Simulation summary

formula & functional & d(Ta)_min at the bottom of the step [Å] & Bader partial charge at the base of the step [e] & Hirshfeld local magnetic moment magnitude at the bottom of the step [μB] \\
\hline
a single Mg adatom at a close-packed step of Ta(110) & PBEsol & 2.84 & 1.09 & 0.00 \\